Simulation summary

formula; symmetry; case; functional; remark; result; lab value
Zr3NiCu2Al3; P-62m; (10-10) surface plane, 22.5 Å thick layer; r2SCAN; -; γ_surf 2.14 J/m²; -
Sc6RuGa2; P-62m; (10-10) surface plane, 19.8 Å thick layer; PBEsol; -; near-Fermi-level density of states (DOS, window half-width ≈ 0.2 eV) 1.301 states/eV per atom; -
In12C2P3N; P1; -; PBEsol; -; heat of formation 0.31 eV atom⁻¹; -
LuZnSn2; -; thin film exposing the (100) face, thickness ≈ 8 Å, Sc substituted for the outermost Lu; SG4; -; near-Fermi-level density of states (DOS, window half-width ≈ 0.2 eV) 0.658 states/eV per atom; -
WPt5; R32; (10-10) surface plane, 6.9 Å thick layer; r2SCAN; -; computed band gap Eg 0.00 eV; -
Ti2Ag; I4/mmm; Cd_Ti defect, 10% Cd substitution; r2SCAN; -; near-Fermi-level density of states (DOS, window half-width ≈ 0.4 eV) 0.706 states/eV per atom; -
Ca4Mg; I4/m; (110) surface, 6.8 Å film; MEAM (force field); -; γ_surf 0.41 J/m²; -
Cu2SiS3; Fdd2; -; PBEsol; -; volume 17.1 Å^3/atom; -
Mn2ZrGe2; -; thin film exposing the (100) face, thickness ≈ 8 Å, indices referred to the ordered cell, Ni substituted for the outermost Mn; AM05; -; workfunction 3.95 eV; -
Ti4TaRu3Al2; P4mm; Vac_Ti^{×} defect (site 4 of 4), 40-atom supercell, referenced to the pure elements; r2SCAN+rVV10; -; defect formation enthalpy ΔHf 1.30 eV; -
titanium dichloride; R3m; ultrathin sheet, 1 monolayer; HSE06+D3(BJ); -; valence band maximum below the vacuum level 4.51 eV; -
In4NP3; Amm2; neutral In vacancy (next to 4 P), 32-atom cell; r2SCAN+rVV10; doubtful: the moment doesn't fit the electron count, so bands are partly filled on this k-mesh; "total spin magnetic moment of the cell 0.778 Bohr magnetons; largest on-site spin moment 0.094 Bohr magnetons"; -
Ag5Al7; Pm; neutral Ag vacancy (site 2 of 5), 24-atom cell; PBEsol+D3(BJ); -; near-Fermi-level density of states (DOS, window half-width ≈ 0.4 eV) 0.335 states/eV per atom; -
MnCrFe4Pt2Pd4; P-1; -; r2SCAN; -; computed band gap Eg 0.00 eV; -
InAl4PSb4; I-4; (100) surface, 9.6 Å film; WC; -; valence band maximum below the vacuum level 4.81 eV; -
Hf2VPt; P4/mmm; (110) surface plane, 4.6 Å thick layer; r2SCAN; -; "average nearest-neighbor distance 2.603 Å; film thickness (nucleus to nucleus) 2.551 Å; closest atom–atom distance 2.569 Å"; -
YZrN2; R-3m; (10-10) surface, 9.5 Å film; PBEsol; -; near-Fermi-level density of states (DOS, window half-width ≈ 0.2 eV) 0.443 states/eV per atom; -
ZrNb2P; Cmcm; -; PBEsol; -; near-Fermi-level density of states (DOS, window half-width ≈ 0.4 eV) 0.550 states/eV per atom; -
TiBi2; Fddd; (100) surface plane, 4.3 Å thick layer; rev-vdW-DF2; doubtful; near-Fermi-level density of states (DOS, window half-width ≈ 0.2 eV) 0.790 states/eV per atom; -
Nb2W2S7Te; P3m1; O_i^{×} defect, 36-atom supercell, referenced to the pure elements; r2SCAN+D3(BJ)-ATM; doubtful: it includes the strain energy of another functional's geometry; defect formation enthalpy ΔHf -2.53 eV; -
HgZnSe2; Cm; (010) surface plane, 10.3 Å thick layer; HISS; -; computed lowest direct band-gap energy E_dir 2.027 eV; -
SnGeS2Se2; P2_1/m; Si_Sn defect, substitution level 1/4; optB86b-vdW; doubtful: it includes the strain energy of another functional's geometry; energy of substitution 0.00 eV; -
InMnVF6; P312; Mn_i^{×} defect, 27-atom supercell, referenced to the pure elements; r2SCAN; doubtful: the cells may be in different spin or electronic states, so their differences needn't come from the stated change; defect formation enthalpy ΔHf -0.01 eV; -
BaSrTiRuO6; F-43m; -; PBEsol+SOC; -; "near-Fermi-level density of states (DOS, window half-width ≈ 0.4 eV) 0.311 states/eV per atom; largest on-site spin moment 1.298 Bohr magnetons; max. abs. orbital moment on a single atom 0.020 Bohr magnetons"; -
La4Pt3Zn; Pmm2; Vac_Pt^{×} defect (site 3 of 3), 32-atom host supercell; r2SCAN+SOC; -; near-Fermi-level density of states (DOS, window half-width ≈ 0.4 eV) 0.796 states/eV per atom; -
Li4NpO5; I4/m; -; MACE-MPA-0 (machine-learned potential); -; heat of formation -2.55 eV atom⁻¹; -
Pd3NiZn2; Cmmm; -; r2SCAN; "doubtful; without LO-TO splitting"; highest Γ-point phonon frequency 227 cm⁻¹; -
ThTlTe2Br; P2_1/m; (010) surface plane, 8.9 Å thick layer; r2SCAN+SOC; -; E_vac − E_CBM 3.77 eV; -
PtNi6; R-3; -; HSE06; -; computed band gap Eg 0.00 eV; -
Pd2Cd3In3; Amm2; -; PBEsol; doubtful: it relaxed to a cell whose proportions differ from the given one's by over 8%; "near-Fermi-level density of states (DOS, window half-width ≈ 0.4 eV) 0.302 states/eV per atom; mixing enthalpy with respect to Cmcm PdIn3 and Cmcm PdCd3 -10.51 meV per atom"; -
Ta2W3MoN6; P3m1; Ta_Mo^{×} defect, 48-atom supercell, referenced to the pure elements; PBEsol; -; defect formation enthalpy ΔHf -1.21 eV; -
rock-salt aluminum nitride; -; As_Al defect, substitution level 1/27; WC; -; "computed maximum gap around the Fermi energy 3.567 eV; computed electronic gap between occupied and empty levels 3.567 eV"; undoped AlN (adamantine, P63mc): band gap = 6.2 eV (300 K)